[RPBE ΔSCF on r²SCAN+rVV10 geometries] CoSi₂(111) (bare, Si-Co-Si termination), surface Si atom (bonded to 4 Co, and to Hf of the adsorbate; 1.5 Å below the adsorbate-free surface's top heavy atom) beside intact adsorbed HfCp(NMe2)3, θ = 0.91 nm⁻² (remark: its lab check passed, but had no case like this; partly dissociated, with a bond stretched by over 18%): binding energy of the Si 2p3/2 photoemission line (zero at the Fermi level, calibrated using one measured line) = 99.47 eV, Si 2p3/2 core-level shift with respect to the substrate line = -0.03 eV
[PBEsol ΔSCF on r²SCAN+rVV10 geometries] unpassivated Si(111) surface in the 2×2 adatom–rest-atom structure, surface Si atom (bonded to 3 Si, and to Ga of the adsorbate; 1.1 Å below the adsorbate-free surface's top heavy atom) beside reacted GaMe3 (split into C2H6Ga (on Si) and CH3 (on Si)), θ = 0.65 nm⁻² (remark: its lab check passed, but had no case like this; the real surface's full reconstruction is left out; other products may be lower): EB(Si 2p3/2) (adsorbate-free surface E_vac = 0, calibrated to one experimental line) = 104.06 eV, Si 2p3/2 core-level shift with respect to the substrate line = -0.17 eV
[r²SCAN ΔSCF on r²SCAN+rVV10 geometries] (0001) face of wurtzite-structure ZnO after hydroxylation, carrying 5.6 OH bridges per nm², Si atom (bonded to H and 3 Cl, and to O of the surface) of intact adsorbed SiHCl3, θ = 0.92 nm⁻² (remark: its lab check passed, but had no case like this; the slab has an unscreened polarization field; the slab's own field lowers the top's lines by roughly 0.2 eV against the substrate's; at best metastable, as a reacted form is lower; a bond of the surface opens): EB(Si 2p3/2) (adsorbate-free surface E_vac = 0, calibrated to one experimental line) = 106.15 eV
[r²SCAN ΔSCF on r²SCAN+rVV10 geometries] clean (0001) surface of β-Si₃N₄, surface Si atom (bonded to H and 3 N; 0.2 Å below the adsorbate-free surface's top heavy atom; one of 2 alike) beside reacted Si2H6 (split into SiH2 (on N and Si), H (on Si) and SiH3 (on N and Si)), θ = 0.67 nm⁻² (remark: its lab check passed, but had no case like this; the surface is metastable, as it has a lower form; other products may be lower): EB(Si 2p3/2) (adsorbate-free surface E_vac = 0, calibrated to one experimental line) = 106.92 eV, Si 2p3/2 core-level shift with respect to the substrate line = 0.11 eV, initial-state contribution to the Si 2p3/2 core-level shift relative to the substrate peak = -0.01 eV, relaxation contribution to the Si 2p3/2 chemical shift with respect to the substrate peak = 0.12 eV
[HSE06 ΔSCF on r²SCAN+rVV10 geometries] amorphous SiO2 with 2.1 OSiMe3 and 2.1 OH per nm², surface Si atom (bonded to O and 2 C, and to O of the adsorbate; 1.3 Å below the adsorbate-free surface's top heavy atom) beside reacted tBuCOOH (turned into C6H13O2 (with CH3 from the slab, on Si)), coverage 0.69 per nm² (remark: its lab check passed, but had no case like this; one small patch, and a learned potential made the glass; the surface is metastable, as it has a lower form; other products may be lower): EB(Si 2p3/2) (adsorbate-free surface E_vac = 0, calibrated to one experimental line) = 106.15 eV, Si 2p3/2 core-level shift with respect to the substrate line = -2.27 eV